r2SCAN + SOC gives C10H10Cl2N2O4 (P21/c) a valence spin splitting of 0.00 meV, a valence spin splitting coefficient α of 0.00 eV Å, a conduction spin splitting of 0.00 meV and a conduction spin splitting coefficient α of 0.00 eV Å.
r2SCAN + SOC gives CsCuP2Rb4 (P6_3/mmc, #194) a valence spin splitting of 0.00 meV, a valence spin splitting coefficient α of 0.00 eV Å, a conduction spin splitting of 0.00 meV and a conduction spin splitting coefficient α of 0.00 eV Å.
r2SCAN + SOC predicts that B2Ba2O6Sr (R-3m, #166) has a valence spin splitting of 0.00 meV, a valence spin splitting coefficient α of 0.00 eV Å, a conduction spin splitting of 0.00 meV and a conduction spin splitting coefficient α of 0.00 eV Å.
r2SCAN + SOC predicts that K3Ir2H9 (P63/mmc) has a valence spin splitting of 0.00 meV, a valence spin splitting coefficient α of 0.00 eV Å, a conduction spin splitting of 0.00 meV and a conduction spin splitting coefficient α of 0.00 eV Å.
r2SCAN + SOC predicts that F6Hg2Mg2O (Fd-3m, #227) has a valence spin splitting of 0.00 meV, a valence spin splitting coefficient α of 0.00 eV Å, a conduction spin splitting of 0.00 meV and a conduction spin splitting coefficient α of 0.00 eV Å.
r2SCAN + SOC gives Zn2In2Se5 (R3m) a valence spin splitting of 0.00 meV, a conduction spin splitting of 0.00 meV and a conduction spin splitting coefficient α of 0.40 eV Å.
r2SCAN + SOC gives CdClSbSe2 (C2/m, #12) a valence spin splitting of 0.00 meV, a valence spin splitting coefficient α of 0.00 eV Å, a conduction spin splitting of 0.00 meV and a conduction spin splitting coefficient α of 0.00 eV Å.
r2SCAN + SOC gives Ag5Br2S4Sb (Amm2, #38) a valence spin splitting of 9 meV, a conduction spin splitting of 0.00 meV and a conduction spin splitting coefficient α of 0.16 eV Å.
r2SCAN + SOC gives NaLiGe2F6 (C2/c) a valence spin splitting of 0.00 meV, a valence spin splitting coefficient α of 0.00 eV Å, a conduction spin splitting of 0.00 meV and a conduction spin splitting coefficient α of 0.00 eV Å.
r2SCAN + SOC gives Ca3Bi2 (calcium bismuthide) (R-3c, #167) a valence spin splitting of 0.00 meV, a valence spin splitting coefficient α of 0.00 eV Å, a conduction spin splitting of 0.00 meV and a conduction spin splitting coefficient α of 0.00 eV Å.
r2SCAN + SOC predicts that LaGaO3 (I4/mcm) has a valence spin splitting of 0.00 meV, a valence spin splitting coefficient α of 0.00 eV Å, a conduction spin splitting of 0.00 meV and a conduction spin splitting coefficient α of 0.00 eV Å.
r2SCAN + SOC gives C17H12BrNO (P-1, #2) a valence spin splitting of 0.00 meV, a valence spin splitting coefficient α of 0.00 eV Å, a conduction spin splitting of 0.00 meV and a conduction spin splitting coefficient α of 0.00 eV Å.
r2SCAN + SOC gives La2O6W (Pbca, #61) a valence spin splitting of 0.00 meV, a valence spin splitting coefficient α of 0.00 eV Å, a conduction spin splitting of 0.00 meV and a conduction spin splitting coefficient α of 0.00 eV Å.
r2SCAN + SOC gives C6H2Cl3I (P2_1/c, #14) a valence spin splitting of 0.00 meV, a valence spin splitting coefficient α of 0.00 eV Å, a conduction spin splitting of 0.00 meV and a conduction spin splitting coefficient α of 0.00 eV Å.
r2SCAN + SOC gives CuTe3ThTl (Cmcm, #63) a valence spin splitting of 0.00 meV, a valence spin splitting coefficient α of 0.00 eV Å, a conduction spin splitting of 0.00 meV and a conduction spin splitting coefficient α of 0.00 eV Å.
r2SCAN + SOC predicts that Hf3O12SnSr4 (P-1, #2) has a valence spin splitting of 0.00 meV, a valence spin splitting coefficient α of 0.00 eV Å, a conduction spin splitting of 0.00 meV and a conduction spin splitting coefficient α of 0.00 eV Å.